Simulation summary

Calculations on a freestanding 2.28 nm thick membrane with (110) surface orientation, made of Cu (No. 225) (18 atomic layers, 300 K, current along [1-10], by projection on atomic spheres) with DFT (r2SCAN) yield a proportion of the total ballistic conductance G_bal in atomic plane 7, counting from the top of 5.6 %, a proportion of the total ballistic conductance G_bal in atomic plane 8, counting from the top of 5.5 % and a proportion of the total ballistic conductance G_bal in atomic plane 9, counting from the top of 5.6 %. With DFT (PBEsol), we obtain for a free-standing 1.2 nm thick (110) film of CoAl (Pm-3m) (6 atomic layers, with 8.9 H atoms/nm² adsorbed in an ordered layer on the top face, 300 K, current along [001], by projection on atomic spheres) a G_layer/G_total (ballistic, layer 6 from the top, Al/Co) of 33.6 %.